Task: estimate the SCAN result for Li3ReO4 (I-42m, #121) (5 GPa).
Answer: volume per atom 10.0 Å^3/atom